Sn2LiNa3O6 in No. 12
functional: r²SCAN
enthalpy of formation: -1.97 eV/atom

Ta3Co10Ni2Ge in Fmmm
functional: r²SCAN
enthalpy of formation: -0.06 eV/atom

SnBeAs2 in No. 33
functional: r2SCAN+rVV10
enthalpy of formation: -0.25 eV/atom

MgSc4S8H2 in No. 44
functional: r²SCAN
enthalpy of formation: -1.69 eV/atom

Sn3Ge20 in No. 223
functional: r2SCAN+rVV10
enthalpy of formation: 0.08 eV/atom

AgK7Si4O12 in No. 6
functional: r²SCAN
enthalpy of formation: -2.39 eV/atom

UMnBa2O6 in No. 87
functional: r2SCAN+U
enthalpy of formation: -3.12 eV/atom

La3Y3O14N2 in No. 2
functional: r²SCAN
enthalpy of formation: -2.65 eV/atom

Ti8Ga8O27S in No. 1
functional: HSE
enthalpy of formation: -2.50 eV/atom

Na2Sr4Zn5Si5 in R3m
functional: r2SCAN+rVV10
enthalpy of formation: -0.41 eV/atom

Ni6TiSi in No. 123
functional: r²SCAN
enthalpy of formation: -0.45 eV/atom

Ga15PdY16O48 in No. 2
functional: r2SCANh
enthalpy of formation: -2.97 eV/atom

Bi4Ge5O14(BO3)F in P1
functional: r2SCANh
enthalpy of formation: -1.76 eV/atom

Ba3H in P6322
functional: r²SCAN
enthalpy of formation: -0.21 eV/atom

InMo6Ta6Mg4GeC9 in No. 8
functional: r²SCAN
enthalpy of formation: -0.38 eV/atom

GaFe9Ge2 in No. 123
functional: r²SCAN
enthalpy of formation: -0.09 eV/atom